Simulation summary

Task: estimate the r2SCAN + spin-orbit coupling result for p-type conduction in ZnAlON [Pca21, orthorhombic].
Answer: S (600 K, doping 1e+18 cm⁻³) 750 μV/K, S (600 K, doping 1e+19 cm⁻³) 552 μV/K, S (600 K, doping 1e+20 cm⁻³) 354 μV/K and S (600 K, doping 1e+21 cm⁻³) 161 μV/K

Task: estimate the HSE06 + spin-orbit coupling result for p-type conduction in CaZnAsF [P4/nmm, tetragonal].
Answer: S (600 K, doping 1e+18 cm⁻³) 686 μV/K, S (600 K, doping 1e+19 cm⁻³) 488 μV/K, S (600 K, doping 1e+20 cm⁻³) 294 μV/K and S (600 K, doping 1e+21 cm⁻³) 108 μV/K

Q: What does HSE06 + spin-orbit coupling give for conduction-band electrons in MgCd2Te3 [Cc, monoclinic]?
A: The S (600 K, doping 1e+18 cm⁻³) is -331 μV/K, the S (600 K, doping 1e+19 cm⁻³) is -152 μV/K and the S (600 K, doping 1e+20 cm⁻³) is -47 μV/K.

Q: What does HSE06 + spin-orbit coupling give for electrons in RbSb2Se4 [P-1]?
A: The S (600 K, doping 1e+18 cm⁻³) is -619 μV/K, the S (600 K, doping 1e+19 cm⁻³) is -421 μV/K, the S (600 K, doping 1e+20 cm⁻³) is -232 μV/K and the S (600 K, doping 1e+21 cm⁻³) is -91 μV/K.

Task: estimate the HSE06 + spin-orbit coupling result for conduction-band electrons in KMg(NH)(NH2) [Pnma, orthorhombic].
Answer: S (600 K, doping 1e+18 cm⁻³) -473 μV/K, S (600 K, doping 1e+19 cm⁻³) -279 μV/K and S (600 K, doping 1e+20 cm⁻³) -110 μV/K

Q: What does r2SCAN + spin-orbit coupling give for p-type conduction in SrGa4O7 [Pmn21, orthorhombic] (remark: The holes are so heavy that they may hop rather than move in bands, which the calculation assumes)?
A: The S (600 K, doping 1e+18 cm⁻³) is 790 μV/K, the S (600 K, doping 1e+19 cm⁻³) is 591 μV/K, the S (600 K, doping 1e+20 cm⁻³) is 392 μV/K and the S (600 K, doping 1e+21 cm⁻³) is 191 μV/K.

Q: What does HSE06 + spin-orbit coupling give for p-type conduction in Cu3PSe2S2 [Pmn21, orthorhombic]?
A: The S (600 K, doping 1e+18 cm⁻³) is 628 μV/K, the S (600 K, doping 1e+19 cm⁻³) is 431 μV/K, the S (600 K, doping 1e+20 cm⁻³) is 244 μV/K and the S (600 K, doping 1e+21 cm⁻³) is 102 μV/K.

Q: What does HSE06 + spin-orbit coupling give for conduction-band electrons in SrCaS6 [C2, monoclinic]?
A: The S (600 K, doping 1e+18 cm⁻³) is -636 μV/K, the S (600 K, doping 1e+19 cm⁻³) is -439 μV/K, the S (600 K, doping 1e+20 cm⁻³) is -258 μV/K and the S (600 K, doping 1e+21 cm⁻³) is -127 μV/K.

Task: estimate the r2SCAN + spin-orbit coupling result for p-type conduction in lapieite (CuNiSbS3) (remark: The undoped crystal's own electrons and holes change the coefficient by 10 μV/K or more up to 10¹⁹ per cm³ at 600 K and up to 10²⁰ at 900 K, and the second set's often at heavier doping and lower temperature too. Those values hang on the gap, and on giving electrons and holes the same relaxation time. r2SCAN usually makes a gap too narrow. HSE06 gives these bands a gap of 1.39 eV).
Answer: S (600 K, doping 1e+18 cm⁻³) 119 μV/K, S (600 K, doping 1e+19 cm⁻³) 441 μV/K, S (600 K, doping 1e+20 cm⁻³) 312 μV/K and S (600 K, doping 1e+21 cm⁻³) 138 μV/K

Q: What does HSE06 + spin-orbit coupling give for conduction-band electrons in W3MoSe8 [P-6m2, hexagonal]?
A: The S (600 K, doping 1e+18 cm⁻³) is -644 μV/K, the S (600 K, doping 1e+19 cm⁻³) is -446 μV/K, the S (600 K, doping 1e+20 cm⁻³) is -254 μV/K and the S (600 K, doping 1e+21 cm⁻³) is -96 μV/K.

Task: estimate the r2SCAN + spin-orbit coupling result for conduction-band electrons in TlBr2 [Pnna, orthorhombic].
Answer: S (600 K, doping 1e+18 cm⁻³) -552 μV/K, S (600 K, doping 1e+19 cm⁻³) -357 μV/K, S (600 K, doping 1e+20 cm⁻³) -188 μV/K and S (600 K, doping 1e+21 cm⁻³) -75 μV/K

Task: estimate the HSE06 + spin-orbit coupling result for conduction-band electrons in orthorhombic BaSi2.
Answer: S (600 K, doping 1e+18 cm⁻³) -667 μV/K, S (600 K, doping 1e+19 cm⁻³) -470 μV/K, S (600 K, doping 1e+20 cm⁻³) -283 μV/K and S (600 K, doping 1e+21 cm⁻³) -129 μV/K

Q: What does HSE06 + spin-orbit coupling give for p-type conduction in PbTi(PO4)2 [C2/c, monoclinic]?
A: The S (600 K, doping 1e+18 cm⁻³) is 778 μV/K, the S (600 K, doping 1e+19 cm⁻³) is 580 μV/K, the S (600 K, doping 1e+20 cm⁻³) is 381 μV/K and the S (600 K, doping 1e+21 cm⁻³) is 177 μV/K.

Task: estimate the HSE06 hybrid DFT result for electrons in Nd2O2Se [P-3m1].
Answer: S (600 K, doping 1e+18 cm⁻³) -578 μV/K, S (600 K, doping 1e+19 cm⁻³) -381 μV/K, S (600 K, doping 1e+20 cm⁻³) -193 μV/K and S (600 K, doping 1e+21 cm⁻³) -63 μV/K

Task: estimate the HSE06 + spin-orbit coupling result for conduction-band electrons in ZrNbO4F [P2221, orthorhombic].
Answer: S (600 K, doping 1e+18 cm⁻³) -746 μV/K, S (600 K, doping 1e+19 cm⁻³) -547 μV/K, S (600 K, doping 1e+20 cm⁻³) -350 μV/K and S (600 K, doping 1e+21 cm⁻³) -164 μV/K

Q: What does HSE06 + spin-orbit coupling give for p-type conduction in Ba(SCN)Cl [P21/m, monoclinic]?
A: The S (600 K, doping 1e+18 cm⁻³) is 766 μV/K, the S (600 K, doping 1e+19 cm⁻³) is 568 μV/K, the S (600 K, doping 1e+20 cm⁻³) is 371 μV/K and the S (600 K, doping 1e+21 cm⁻³) is 187 μV/K.